Calculated properties

formula	case	functional	remark	E_barrier (polarization switching) [meV per 4-atom cell]
monolayer GeS in the SnS structure	biaxially strained by -2%, homogeneous polarization reversal with the lattice clamped	DFT-PBEsol	not checked against measurements	60.68